Compound  Space group  Case  Method  Remark  Result
non-crystalline HfO2 carrying 6.7 OH per nm² of surface  -  surface Hf atom (bonded to 6 O, and to Cl of the adsorbate; 3.2 Å below the adsorbate-free surface's top heavy atom) beside intact adsorbed TiCl4, coverage 0.84 per nm²  PBEsol ΔSCF on r2SCAN+rVV10 geometries  its lab check passed, but had no case like this; one small patch, and a learned potential made the glass; a bond of the surface opens; less sure for a transition metal in a compound  core-level Hf 4f7/2 binding-energy shift (relative to the substrate's own line) 0.68 eV
monoclinic arsenic triselenide  P2_1/c, monoclinic  F at an interstitial site (F_i)  DD-RSH-CAM  the guest may have taken a host atom's site  distance from the F atom to its nearest neighbour, As (charge +3) 1.74 Å
beta-gallium oxide  -  substitutional F impurity at the O site (F_O), charge +1, at a 3-fold site of O, Cs symmetry, atom: the defect's F, with 3 Ga as neighbours  RPBE at r2SCAN's lattice  -  single-atom (Einstein) wavenumber (stiffest axis, with all other atoms held) 403 cm-1
bare Ru(0001)  -  C atom (in C8H24N4Ta; bonded to 3 H and N; one of 8 alike) of reacted Ta(NMe2)5 (split into C8H24N4Ta (on Ru) and C2H6N (on Ru)), coverage 0.99 per nm²  r2SCAN+rVV10  other products may be lower  shortest bond length C-H 1.08 Å; longest bond length C-H 1.10 Å; bond length C-N 1.47 Å; height above the adsorbate-free surface's top heavy atom 3.1 Å
antipolar o-HfO2 (Pbca) with 12.5% Dy cation substitution compensated by 3.12% vacancies on the O sublattice  -  stress-free, one quasi-random Hf28Dy4O62 cell  r²SCAN  not checked against measurements  shortest edge of the pseudocubic cell 5.058 Å; middle edge of the pseudocubic cell 5.126 Å; longest edge of the pseudocubic cell 5.258 Å
amorphous In-Ga-Zn-O (In:Ga:Zn = 1:1:4)  -  In atom (bonded to 5 O; 2.64 Å from the defect) at interstitial H (charge -1; as a hydroxyl; nearest metals Ga at 2.5 Å, Zn at 2.6 Å, Zn at 2.6 Å, In at 2.6 Å and Zn at 2.7 Å)  r²SCAN  not checked against measurements; a learned potential made the glass; it may ionize in a larger cell; metals trap two of the electrons, and in HSE06 such forms are almost never as stable as charge +1; without the cell's charged background, about 0.2 eV higher per unit of positive charge; with the core hole its sign may differ  initial-state In 1s binding-energy shift (relative to its element's mean in the defect-free film) 0.28 eV; initial-state In 1s binding-energy shift (relative to the same atom without the defect) 0.01 eV
reaction Ru(acac)* → Ru(CH3C(O)CC(CH3)O)* + H* on Al-terminated RuAl(100)  -  acac: acetylacetonate  rev-vdW-DF2  this method missed its lab check; the barrier may be too low, as DFT didn't follow the whole path  activation barrier from the adsorbed reactant 1.26 eV
gas-phase reaction Zn(N(CH3)2)(C2H5) → ZnH(C2H5) + CH3NCH2  -  -  PBE0-D3(BJ)  the same calculation in ωB97M-V missed its lab check on main-group barriers  activation enthalpy at 298 K (one step) 168.6 kJ/mol; activation entropy at 298 K and 1 bar (one step) -14 J/(mol K)
CH3C(N)CHO(a) → CH3C(CH)N(a) + O(a) on the Cu(111) facet  -  -  RPBE//rev-vdW-DF2  -  activation barrier from the adsorbed reactant 2.30 eV
Ni segregant at the Σ3 (112)[1-10] STGB in bcc Mo  -  substituting on the most open Mo site, one solute atom per 0.73 nm²  r²SCAN  this method missed its lab check  segregation energy from a substitutional site in bulk Mo (negative if bound) -0.17 eV
borosilicate glass with four B to 15 Si (modelled as Si30B8O72)  -  one Ar atom, at one cell's lowest site, centred 3.02 Å from the nearest atom of the undisturbed glass, closest contact Ar to O 3.20 Å  r2SCAN on r2SCAN+rVV10 geometries  not checked against measurements; the glass is a bond-switching model  solution energy (from the free gas, negative if bound) -0.05 eV
HfSiO4 (hafnium silicate)  I4_1/amd, tetragonal  substitutional Sn impurity at the Hf site (Sn_Hf), in its lowest form at each charge  HSEsol  the supercell may bias an open shell's anisotropy; not checked against measurements  lowest principal value of the elastic dipole (positive if it expands the crystal) (charge +1, Fermi level at the valence band top) -3.0 eV; middle principal value of the elastic dipole (positive if it expands the crystal) (charge +1, Fermi level at the valence band top) -0.6 eV; highest principal value of the elastic dipole (positive if it expands the crystal) (charge +1, Fermi level at the valence band top) 4.1 eV